Computed values

crystal  symmetry  system  theory  result
ordered W0.5Mo0.5Te2  P21/m, #11  +3% strain applied along the [100] axis  PBE+D3(BJ)  longest Mo–neighbour distance in the first coordination sphere 2.937 Å; mean ε_trans -0.955 %
WMoSe2Te2  Cm  +1.2% uniaxial strain along [010]  rev-vdW-DF2  longest Mo–neighbour distance in the first coordination sphere 2.734 Å; mean ε_trans -0.259 %
Mo-Ir-Pt compound Mo4IrPt3  Pmm2, #25  -0.75% (001) biaxial strain  DFT-LDA  longest Mo–neighbour distance in the first coordination sphere 2.813 Å; strain along the (001) plane normal 0.523 %
Ta-Mo compound TaMo  Cmmm, #65  +0.8% (001) biaxial strain  DFT (PBE)  longest Mo–neighbour distance in the first coordination sphere 2.863 Å; strain along the (001) plane normal -0.772 %
ordered W0.125Mo0.875N  P2/m, #10  +1% (100) biaxial strain  DFT (PBE)  longest Mo–neighbour distance in the first coordination sphere 2.205 Å; strain along the (100) plane normal -0.697 %
WMoSe4  Pmmn  +0.5% uniaxial strain along [010]  PBE+D3(BJ)  longest Mo–neighbour distance in the first coordination sphere 2.532 Å; mean ε_trans -0.027 %
FeMoSi2  P21  +2% biaxial strain in the (001) plane  DFT (PBEsol)  longest Mo–neighbour distance in the first coordination sphere 2.893 Å; strain along the (001) plane normal -1.867 %
MoHfGaAlO8  Cm, #8  -1.2% (010) biaxial strain  r2SCAN meta-GGA  longest Mo–neighbour distance in the first coordination sphere 2.136 Å; strain along the (010) plane normal 0.798 %
W5MoN6 (tungsten molybdenum nitride)  Imm2, #44  +3% (001) biaxial strain  r2SCAN meta-GGA  longest Mo–neighbour distance in the first coordination sphere 2.560 Å; strain along the (001) plane normal -1.638 %
W2MoSi6 (tungsten molybdenum silicide)  C222, #21  -1% strain applied along the [001] axis  DFT (PBE)  longest Mo–neighbour distance in the first coordination sphere 2.705 Å; mean ε_trans 0.285 %
ordered Hf0.5Zr0.5MoSi  Pmc21, #26  +0.8% (001) biaxial strain  r2SCAN meta-GGA  longest Mo–neighbour distance in the first coordination sphere 2.746 Å; strain along the (001) plane normal -0.639 %
ordered W0.75Mo0.25SeTe  Pmm2, #25  +1.5% (010) biaxial strain  PBE+D3(BJ)  longest Mo–neighbour distance in the first coordination sphere 2.725 Å; strain along the (010) plane normal -0.713 %
MoRe  Cmm2  -  DFT (PBE)  longest Mo–neighbour distance in the first coordination sphere 2.742 Å
Mo3NbS7Se  Pm, #6  -1.5% (001) biaxial strain  r2SCAN+D3(BJ)  longest Mo–neighbour distance in the first coordination sphere 2.520 Å; strain along the (001) plane normal 0.532 %
ordered TaMoS2.5Se1.5  Pm, #6  -1% (001) biaxial strain  PBE+D3(BJ)  longest Mo–neighbour distance in the first coordination sphere 2.547 Å
Mo3ReS8 (molybdenum rhenium sulfide)  Pmm2, #25  +0.5% strain applied along the [100] axis  PBE+D3(BJ)  longest Mo–neighbour distance in the first coordination sphere 2.437 Å; mean ε_trans -0.108 %
Nb-W-Mo compound NbW3Mo2  Amm2, #38  -  r2SCAN meta-GGA  longest Mo–neighbour distance in the first coordination sphere 2.771 Å
Mo2CoNiSi8 (molybdenum cobalt nickel silicide)  P2/m, #10  under 4 GPa  DFT (PBE)  longest Mo–neighbour distance in the first coordination sphere 2.727 Å; relative volume change -2.323 %
MoTaAs3 (molybdenum tantalum arsenide)  C2/m, #12  +1% strain applied along the [100] axis  DFT (PBE)  longest Mo–neighbour distance in the first coordination sphere 2.625 Å; mean ε_trans -0.298 %
W-Mo compound W5Mo  Cmmm, #65  -1% strain applied along the [100] axis  DFT (PBE)  longest Mo–neighbour distance in the first coordination sphere 2.756 Å; mean ε_trans 0.290 %
ordered NbW0.5Mo0.5  Cmm2, #35  -  DFT (PBE)  longest Mo–neighbour distance in the first coordination sphere 3.227 Å
Cd2WMoO8  P2  +2.4% uniaxial strain along [001]  DFT (PBEsol)  longest Mo–neighbour distance in the first coordination sphere 1.919 Å; mean ε_trans -0.865 %
Mo-Pt compound MoPt5  Cm, #8  +2% (001) biaxial strain  DFT-LDA  longest Mo–neighbour distance in the first coordination sphere 2.928 Å; strain along the (001) plane normal -2.345 %
WMo5  P2/m  -1% uniaxial strain along [100]  DFT (PBEsol)  longest Mo–neighbour distance in the first coordination sphere 2.726 Å; mean ε_trans 0.329 %
NbWMo2Se8 (niobium tungsten molybdenum selenide)  Pmm2, #25  -0.8% (010) biaxial strain  PBE+D3(BJ)  longest Mo–neighbour distance in the first coordination sphere 2.530 Å; strain along the (010) plane normal 0.319 %
ordered W0.25Mo0.75S2  Pmm2, #25  +1% (010) biaxial strain  r2SCAN+rVV10  longest Mo–neighbour distance in the first coordination sphere 2.420 Å; strain along the (010) plane normal -0.412 %
MoSeTe  P21/m, #11  -1.6% (001) biaxial strain  PBE+D3(BJ)  longest Mo–neighbour distance in the first coordination sphere 2.819 Å; strain along the (001) plane normal 2.268 %
NbMo3N4 (niobium molybdenum nitride)  C2/m, #12  -1% (010) biaxial strain  DFT (PBE)  longest Mo–neighbour distance in the first coordination sphere 2.208 Å; strain along the (010) plane normal 0.820 %
W2CrMoO12  Imm2  at 4 GPa  DFT (PBEsol)  longest Mo–neighbour distance in the first coordination sphere 1.876 Å; relative volume change -3.236 %
ordered W0.25Mo0.75Se2  Pmm2, #25  -2.4% (010) biaxial strain  rev-vdW-DF2  longest Mo–neighbour distance in the first coordination sphere 2.527 Å; strain along the (010) plane normal 1.130 %
TaNbW2Mo2  Amm2  -0.8% biaxial strain in the (100) plane  DFT (PBEsol)  longest Mo–neighbour distance in the first coordination sphere 3.195 Å; strain along the (100) plane normal 0.627 %
MoPAs  Cm, #8  +1.6% strain applied along the [100] axis  r2SCAN meta-GGA  longest Mo–neighbour distance in the first coordination sphere 3.241 Å; mean ε_trans -0.318 %